compound & symmetry & functional & net spin moment [Bohr magnetons per atom] \\
\hline
Sn$_4$ZnPd$_9$Sc$_5$ & I-4, No. 82 & r2SCAN meta-GGA & 0.0 \\
CaSn3Te4 & I-43m & r2SCAN meta-GGA & 0.0 \\